Calculated properties

MeNH2 adsorbed on Ir(111), with a quarter layer of O in fcc hollows (2×2), adsorbed without dissociation, 0.98/nm²
functional: r2SCAN+rVV10
min. d(N–Ir), adsorbate N to surface Ir: 2.15 Å
N-H(ads)···O hydrogen bond length (shortest, H···O): 2.29 Å
largest-magnitude change in C-N bond length on adsorption (signed): 0.016 Å
largest-magnitude change in N-H bond length on adsorption (signed): 0.007 Å
largest-magnitude change in C-H bond length on adsorption (signed): -0.006 Å